Simulation summary

Within PBE+D3(BJ), Pt1 S4 V1 [P2/m, monoclinic] (at 1 GPa) is found to have a total magnetic moment per atom of 0.18 μ_B/atom. Within PBE+U, BFN [P4/mmm, tetragonal] (remark: not the ground state) is found to have a total magnetic moment per atom of 0.49 μ_B/atom. Within AM05, B2 Fe1 Ni1 [Amm2, orthorhombic] (-1% uniaxial strain parallel to [010]) is found to have a total magnetic moment per atom of 0.18 μ_B/atom. Within PBE+U, Fe1 Na3 O6 V2 [C2/m, monoclinic] is found to have a total magnetic moment per atom of 0.00 μ_B/atom. CoTiF6 [Fm-3m] was studied in AM05 (remark: not the ground state), where its total magnetic moment per atom equals 0.38 μ_B/atom. Sc3Mn2FeO9 [P-1] was studied in r2SCAN meta-GGA, where its total magnetic moment per atom equals 0.53 μ_B/atom. CdNi2GeO5 [P4/nmm] was studied in r2SCAN meta-GGA, where its total magnetic moment per atom equals 0.00 μ_B/atom. Ba2RuNbO6 [P4/mmm] (+3% biaxial strain in the (001) plane) was studied in LDA (VWN), where its total magnetic moment per atom equals 0.10 μ_B/atom. α-MnTe [P63/mmc] (+1% uniaxial strain along [1-100]) was studied in DFT (PBEsol), where its total magnetic moment per atom equals 0.00 μ_B/atom. vanadium dioxide [I4/m, tetragonal] (at 5 GPa) was studied in DFT (PBE), where its total magnetic moment per atom equals 0.33 μ_B/atom. In the lab, Fe (Im-3m) shows a saturation moment per atom of 2.22 μB (bulk). Within WC, iron [Im3̄m, cubic] (Fmmm input geometry) is found to have a total magnetic moment per atom of 2.02 μ_B/atom. Within SCAN, Co3 Ni3 Ru2 [P4mm, tetragonal] is found to have a total magnetic moment per atom of 1.39 μ_B/atom. Within AM05, Co1 Mg1 O8 V4 [F4̄3m, cubic] (with the lattice vectors of CoMgCr₄O₈) is found to have a total magnetic moment per atom of 0.47 μ_B/atom. Fe1 Mn1 Ni4 Pt2 [C2/m, monoclinic] (+2.25% uniaxial strain parallel to [001]) was studied in DFT (PBE), where its total magnetic moment per atom equals 1.22 μ_B/atom. CrMnPSb [P3m1] (on the lattice of CrMnPAs) was studied in DFT (PBEsol), where its total magnetic moment per atom equals 0.81 μ_B/atom. chromium mononitride [Fm3̄m, cubic] (with the lattice vectors of NbN) was studied in revPBE, where its total magnetic moment per atom equals 1.46 μ_B/atom.